{"formula": "N2O(ads) → NO(ads) + N(ads) on Ru(0001) at an O precoverage of 9.8 nm⁻²", "case": "A = 1.02 nm²", "xc": "r²SCAN+rVV10//rev-vdW-DF2", "remark": "the same calculation in rev-vdW-DF2 missed its lab check on clean surfaces' barriers; the barrier may be too high, as the path starts above the reactants' lowest state", "transition-state energy relative to the adsorbed reactant [eV]": 0.96, "E_a of the reverse step, with the products adsorbed apart as the reference [eV]": 1.93, "E_TS relative to the gas-phase reactant [eV]": 0.07, "transition-state energy relative to that on the clean surface, both referenced to the gas phase [eV]": 1.43}
{"formula": "Nb(CH3)* dissociation to Nb* + CH3* on the Si-terminated (10-12) surface of NbSi2 with a precoverage of 9.8 Si per nm²", "case": "A = 1.53 nm²", "xc": "RPBE//rev-vdW-DF2", "remark": "the surface itself rearranges", "transition-state energy relative to the adsorbed reactant [eV]": 0.59, "E_a of the reverse step, with the products adsorbed apart as the reference [eV]": 1.29}
{"formula": "bond scission of adsorbed Al(CH3)3Cl that gives Al(CH3)3* and Cl* on rhodium (100)", "xc": "r²SCAN+rVV10//rev-vdW-DF2", "remark": "the same calculation in rev-vdW-DF2 missed its lab check; further bonds break past the saddle", "transition-state energy relative to the adsorbed reactant [eV]": 0.28}
{"formula": "surface reaction Ir(acac)3(ads) → Ir(acac)2(ads) + acac(ads) on Ir(111) at an initial Al coverage of 11.2 nm⁻²", "case": "1.61 nm² cell, acac: acetylacetonate", "xc": "rev-vdW-DF2", "remark": "this method missed its lab check on clean surfaces' barriers; the surface itself rearranges; the layer rearranges into a higher form than its reference, and a lower one may exist; the search may have missed a lower arrangement of the layer; DFT didn't follow the whole path", "transition-state energy relative to the adsorbed reactant [eV]": 0.43, "E_TS relative to the gas-phase reactant [eV]": -3.03}
{"formula": "the reaction H2* → 2 H* on Al/Ir-terminated IrAl(110) precovered with 11.7 H per nm²", "case": "1.02 nm² cell", "xc": "RPBE//rev-vdW-DF2", "transition-state energy relative to the adsorbed reactant [eV]": 1.16, "E_a of the reverse step, with the products adsorbed apart as the reference [eV]": 1.93, "E_TS relative to the gas-phase reactant [eV]": 1.17}
{"formula": "formation of C* and O* from surface-bound CO on the (110) facet of Mo with preadsorbed F at an areal density of 10.7 nm⁻²", "case": "A = 1.12 nm²", "xc": "RPBE//rev-vdW-DF2", "remark": "the layer rearranges into a higher form than its reference, and a lower one may exist; the layer has a lower arrangement that the search missed", "transition-state energy relative to the adsorbed reactant [eV]": 1.64}
{"formula": "reaction Ni(CH2CHCH2)2* → Ni(CH2CHCH2)(CH2CCH2)* + H* on Ni-terminated δ-Ni2Si(100) (axes b < a < c) precovered with 7.6 H per nm²", "case": "A = 1.05 nm²", "xc": "r²SCAN+rVV10//rev-vdW-DF2", "remark": "the same calculation in rev-vdW-DF2 missed its lab check on clean surfaces' barriers; the layer rearranges into a higher form than its reference, and a lower one may exist; the barrier may be too low, as DFT didn't follow the whole path", "transition-state energy relative to the adsorbed reactant [eV]": 0.92, "E_TS relative to the gas-phase reactant [eV]": -1.68}
{"formula": "bond-breaking step that turns adsorbed CCHCHCHC into adsorbed CCHCHCC plus hydrogen adatom on Al/Ru-terminated RuAl(110)", "xc": "RPBE//rev-vdW-DF2", "transition-state energy relative to the adsorbed reactant [eV]": 1.50}
{"formula": "Al(CH2CHCH2)I* → AlI* + CH2CHCH2* on Al-terminated Ni2Al3(10-11)", "xc": "r²SCAN+rVV10//rev-vdW-DF2", "remark": "the same calculation in rev-vdW-DF2 missed its lab check", "transition-state energy relative to the adsorbed reactant [eV]": 0.84}
{"formula": "CH3C(CH3)NCCH3* → CH3C(CH3)N* + CH3C* on Al-terminated NiAl(100)", "xc": "rev-vdW-DF2", "remark": "this method missed its lab check; a structure isn't fully relaxed", "transition-state energy relative to the adsorbed reactant [eV]": 0.77}
{"formula": "elementary step CHCHCHC* → CHCHCC* + H* on the Al/Cu-terminated η2-CuAl(001) surface, with cell axes ordered b < c < a", "xc": "optB88-vdW//rev-vdW-DF2", "remark": "the same calculation in rev-vdW-DF2 missed its lab check", "transition-state energy relative to the adsorbed reactant [eV]": 1.79}
{"formula": "the reaction cyclo[C(CH)CCCHCH]* → cyclo[CCCCHCH]* + CH* on Al-terminated D023-ZrAl3(110)", "xc": "rev-vdW-DF2", "remark": "this method missed its lab check", "transition-state energy relative to the adsorbed reactant [eV]": 1.73}
{"formula": "Al(CH3)2Cl* dissociation to Al(CH3)Cl* + CH3* on the Al termination of θ-CuAl2(001) at a precoverage of 8.2 Cl atoms nm⁻²", "case": "A = 1.46 nm²", "xc": "rev-vdW-DF2", "remark": "this method missed its lab check on clean surfaces' barriers; the surface itself rearranges; the layer rearranges into a higher form than its reference, and a lower one may exist; only an estimate, as no saddle converged", "transition-state energy relative to the adsorbed reactant [eV]": 1.85, "E_TS relative to the gas-phase reactant [eV]": 1.43}
{"formula": "reaction Ni(CH3N(CH3)CH2CHN(CH3)CH3)* → Ni* + CH3N(CH3)CH2CHN(CH3)CH3* on Ni/Si-terminated NiSi(010) (axes b < a < c)", "xc": "r²SCAN+rVV10//rev-vdW-DF2", "remark": "the same calculation in rev-vdW-DF2 missed its lab check", "transition-state energy relative to the adsorbed reactant [eV]": 1.01}
{"formula": "the reaction Hf(HI)NI* → HfNI* + HI* on Hf/N-terminated HfN(100)", "xc": "r²SCAN+rVV10//rev-vdW-DF2", "remark": "the same calculation in rev-vdW-DF2 missed its lab check; a lower path, on which other bonds change too, may exist; freeing the products takes more than this barrier; the saddle is mainly another motion than the bond's breaking; a reactant or product has no intact minimum", "transition-state energy relative to the adsorbed reactant [eV]": 0.32}
{"formula": "surface reaction Si3H8(ads) → SiH3SiHSiH3(ads) + H(ads) on Co/Si-terminated CoSi(100) initially covered with 8.5 Cl adatoms per nm²", "case": "A = 1.17 nm²", "xc": "RPBE//rev-vdW-DF2", "remark": "the surface itself rearranges; it may split as it lands; the layer rearranges into a higher form than its reference, and a lower one may exist; the barrier may be too low, as DFT didn't follow the whole path; the reactant is unbound in this method, so this means little", "transition-state energy relative to the adsorbed reactant [eV]": 2.66}
{"formula": "reaction Mo((CH3)3CN)2(N(CH3)2)2* → Mo((CH3)3CN)2(N(CH3)2)* + N(CH3)2* on Si-terminated tetragonal MoSi2(112) precovered with 2.4 N(CH3)2 per nm²", "case": "A = 1.65 nm²", "xc": "rev-vdW-DF2", "remark": "this method missed its lab check on clean surfaces' barriers; the surface itself rearranges; the layer rearranges into a higher form than its reference, and a lower one may exist", "transition-state energy relative to the adsorbed reactant [eV]": 0.91, "E_TS relative to the gas-phase reactant [eV]": -1.27}
{"formula": "the reaction SiCl3OC(CH3)(CHC(CH3)(O))* → SiCl2OC(CH3)(CHC(CH3)(O))* + Cl* on Co/Si-terminated CoSi2(110)", "xc": "RPBE//rev-vdW-DF2", "remark": "a lower, chelated state may have been missed; DFT didn't follow the whole path; the reactant is unbound in this method, so this means little", "transition-state energy relative to the adsorbed reactant [eV]": 0.75}
{"formula": "reaction Ti(CH3)Cl3* → TiCl3* + CH3* on Al-terminated γ-TiAl(110) precovered with 3.7 CH3CH(CH2)CH3 per nm²", "case": "A = 1.37 nm²", "xc": "r²SCAN+rVV10//rev-vdW-DF2", "remark": "the same calculation in rev-vdW-DF2 missed its lab check on clean surfaces' barriers; the layer rearranges into a higher form than its reference, and a lower one may exist; the saddle has no imaginary mode on a rigid slab; may include a further rebuilding of the surface; the slab's lower magnetic state isn't used", "transition-state energy relative to the adsorbed reactant [eV]": 0.73}
{"formula": "dissociation of adsorbed SiBr2N(CH3)2 into adsorbed N(CH3)2 and SiBr2 on Si/Ti-terminated C54-TiSi2(131) (axis setting a < b < c)", "xc": "optB88-vdW//rev-vdW-DF2", "remark": "the same calculation in rev-vdW-DF2 missed its lab check; a bond is so stretched that an adsorbate may be little more than its pieces; only an estimate, as no saddle converged; a reactant or product has no intact minimum; further bonds break past the saddle", "transition-state energy relative to the adsorbed reactant [eV]": 0.73}
{"formula": "dissociation step AlH2(N(CH3)3)(ad) → AlH2(ad) + N(CH3)3(ad) on the Pt(111) slab", "xc": "rev-vdW-DF2", "remark": "this method missed its lab check; a pose with a barely broken bond is lower; the path may rise further; only an estimate, as no saddle converged; further bonds break past the saddle", "transition-state energy relative to the adsorbed reactant [eV]": 0.28}